{"compound": "gaseous Sb(OH)3", "system": "name: trihydroxoantimony", "method": "ωB97M-V//ωB97X-D3(BJ)", "Sb 5p contribution to the orbital occupied by the extra electron at the optimized anion geometry [%]": 77, "O 2p contribution to the orbital occupied by the extra electron at the optimized anion geometry [%]": 20, "root-mean-square orbital radius r_rms of the excess electron (relaxed anion) [Å]": 1.9}
{"compound": "gaseous SbF3", "system": "name: antimony trifluoride", "method": "ωB97M-V//ωB97X-D3(BJ)", "Sb 5p contribution to the orbital occupied by the extra electron at the optimized anion geometry [%]": 83, "F 2p contribution to the orbital occupied by the extra electron at the optimized anion geometry [%]": 15, "root-mean-square orbital radius r_rms of the excess electron (relaxed anion) [Å]": 1.8}
{"compound": "gaseous Sb(NMe2)2", "system": "name: bis(dimethylamido)antimony", "method": "ωB97M-V//ωB97X-D3(BJ)", "Sb 5p contribution to the orbital occupied by the extra electron at the optimized anion geometry [%]": 96, "root-mean-square orbital radius r_rms of the excess electron (relaxed anion) [Å]": 2.0}
{"compound": "gaseous Sb(OH)2", "system": "name: dihydroxoantimony", "method": "ωB97M-V//ωB97X-D3(BJ)", "Sb 5p contribution to the orbital occupied by the extra electron at the optimized anion geometry [%]": 93, "O 2p contribution to the orbital occupied by the extra electron at the optimized anion geometry [%]": 4, "root-mean-square orbital radius r_rms of the excess electron (relaxed anion) [Å]": 1.9}
{"compound": "gaseous SbMe", "system": "name: methylantimony", "method": "ωB97M-V//ωB97X-D3(BJ)", "Sb 5p contribution to the orbital occupied by the extra electron at the optimized anion geometry [%]": 97, "root-mean-square orbital radius r_rms of the excess electron (relaxed anion) [Å]": 2.0}
{"compound": "gaseous SbFBr", "system": "name: bromofluoroantimony", "method": "ωB97M-V//ωB97X-D3(BJ)", "remark": "a ground state's spin is unsure", "Sb 5p contribution to the orbital occupied by the extra electron at the optimized anion geometry [%]": 89, "Br 4p contribution to the orbital occupied by the extra electron at the optimized anion geometry [%]": 6, "root-mean-square orbital radius r_rms of the excess electron (relaxed anion) [Å]": 1.9}
{"compound": "gaseous SbCl2(OEt)", "system": "name: dichloro(ethoxo)antimony", "method": "ωB97M-V//ωB97X-D3(BJ)", "Sb 5p contribution to the orbital occupied by the extra electron at the optimized anion geometry [%]": 78, "Cl 3p contribution to the orbital occupied by the extra electron at the optimized anion geometry [%]": 16, "root-mean-square orbital radius r_rms of the excess electron (relaxed anion) [Å]": 1.9}
{"compound": "gaseous SbClBr", "system": "name: bromochloroantimony", "method": "ωB97M-V//ωB97X-D3(BJ)", "remark": "a ground state's spin is unsure", "Sb 5p contribution to the orbital occupied by the extra electron at the optimized anion geometry [%]": 81, "Br 4p contribution to the orbital occupied by the extra electron at the optimized anion geometry [%]": 10, "Cl 3p contribution to the orbital occupied by the extra electron at the optimized anion geometry [%]": 8, "root-mean-square orbital radius r_rms of the excess electron (relaxed anion) [Å]": 2.0}
{"compound": "gaseous SbF2Br", "system": "name: bromodifluoroantimony", "method": "ωB97M-V//ωB97X-D3(BJ)", "Sb 5p contribution to the orbital occupied by the extra electron at the optimized anion geometry [%]": 80, "F 2p contribution to the orbital occupied by the extra electron at the optimized anion geometry [%]": 9, "Br 4p contribution to the orbital occupied by the extra electron at the optimized anion geometry [%]": 9, "root-mean-square orbital radius r_rms of the excess electron (relaxed anion) [Å]": 1.9}